DFT results

formula & space group & case & theory & remark & result & lab value \\
\hline
ordered Cd0.5Zn0.5Se & R3m, #160 & neutral zinc-site vacancy, 28-atom simulation cell & DFT (r2SCAN) & doubtful: the moment doesn't fit the electron count, so bands are partly filled on this k-mesh & net spin moment of the cell 0.620 μB; largest spin moment on one atom 0.079 μB & - \\
ordered NiGe0.5Si0.5 & Pmn2_1, #31 & - & SevenNet-l3i5 (machine-learned potential) & - & lowest optical phonon at the zone centre (negative if imaginary) 116.6 cm⁻¹ & - \\
ordered Si0.5Ge0.5CO4 & P1, #1 & - & DFT (r2SCAN) & doubtful: it includes the strain energy of another functional's geometry & energy of mixing from SiCO4 and GeCO4 in the P1 structure 10.31 meV/atom & - \\
MoPt2 & - & (001) film, about 12 Å thick, with Ag for the outermost Pt & SCAN & - & density of states within about 0.2 eV of the Fermi level 0.708 states/eV per atom & - \\
Ni3IrSi4 & Pm & Al substituting for Si (site 2 of 4), 6.25% Al & DFT-PBEsol & - & density of states within about 0.4 eV of the Fermi level 0.281 states/eV per atom & - \\
InGa5P6 & P1 & N substituting for P (site 5 of 6), 1 in 12 & DFT (r2SCAN) & - & lattice constant a 3.850 Å; lattice constant b 6.680 Å; lattice constant c 10.20 Å; mean distance from the doped site to its 4 nearest neighbours 2.119 Å; change in volume per atom -4.138 % & - \\
rocksalt CeAs & - & neutral oxygen interstitial, 32-atom simulation cell & DFT-PBEsol & - & largest shift of a host atom 0.290 Å & - \\
ordered BeSi0.25Ge0.75AsP & Cm, #8 & - & SevenNet-0 (machine-learned potential) & - & volume 18.7 Å³/atom & - \\
15R-ZnS & R3m, #160 & (11-20)-oriented surface, 7.6 Å thick layer & DFT-PBEsol & - & surface energy 0.50 J/m2 & - \\
TiSnSe4 & P2/m, #10 & - & PBE+D3(BJ) & - & mean spacing of the layers 5.841 Å & - \\
ordered Hf0.5Zr0.5O2 & Pc, #7 & (0 1 0)-oriented surface, 15.1 Å thick layer & DFT-PBEsol & - & surface energy 1.89 J/m2 & - \\
LaB6 & Pm-3m, #221 & - & AM05 & doubtful: it includes the strain energy of another functional's geometry & formation energy -0.53 eV/atom & formation enthalpy -400 kJ/mol (cubic hexaboride) \\
ordered Ga0.5In0.5Sb & P3m1, #156 & (11-20)-oriented surface, 9.1 Å thick layer & DFT-PBE & - & mean distance to the nearest neighbour 2.724 Å; distance between the film's outermost nuclei 7.628 Å; shortest distance between two atoms 2.655 Å & - \\
WMo & Cmme & (010) surface, 8.9 Å film & DFT-PBE & - & calculated band gap 0.00 eV & - \\
Ga5InN6 & R3, #146 & zinc at the gallium position (site 2 of 3), 20% Zn substitution & DFT (r2SCAN) & doubtful & net spin moment of the cell 0.136 μB; largest spin moment on one atom 0.031 μB & - \\
Si2N2O & Cmc2_1, #36 & neutral oxygen-site vacancy, 40-atom simulation cell & PBE+D3(BJ) & - & calculated widest gap near the Fermi level 4.425 eV; calculated gap between filled and empty levels 4.425 eV & - \\
In3GaSe3S & P3m1 & Hg substituting for Ga, 1 in 4 & PET-OMat-S (machine-learned potential) & doubtful: it includes the strain energy of another functional's geometry & substitution energy 0.94 eV & - \\
ReFe3 & P6_3/mmc, #194 & (10-10)-oriented surface, 8.7 Å thick layer & PET-OMat-S (machine-learned potential) & - & surface energy 3.07 J/m2 & - \\
W2Co3Ir & R-3m & - & rVV10 & doubtful: the result may owe much to the strain of another method's geometry & spin polarisation near the Fermi level -19.77 %; largest spin moment on one atom 0.596 μB & - \\
SnPb2S3 & Immm, #71 & (1 0 0)-oriented surface, 8.3 Å thick layer & HSEsol & - & ionization energy 4.88 eV & - \\
CoAl6 & I4/mmm, #139 & gold at the cobalt position, 1 out of 5 & DFT (LDA) & - & density of states within about 0.4 eV of the Fermi level 0.436 states/eV per atom & - \\
Mg2AgSn2 & I4_1/amd, #141 & - & DFT-PBEsol & - & formation energy -0.12 eV/atom & - \\
ordered Ge0.75Si0.25 & P3m1, #156 & (11-20)-oriented surface, hydrogen-terminated film, 5.9 Å thick & hybrid DFT (HSE06) & - & electron affinity 2.75 eV & - \\
GeSi5N8 & Pm & neutral Si vacancy (site 2 of 5), 28-atom cell & DFT-PBE & doubtful: the moment doesn't fit the electron count, so bands are partly filled on this k-mesh & calculated widest gap near the Fermi level 3.483 eV; calculated gap between filled and empty levels 0.000 eV & - \\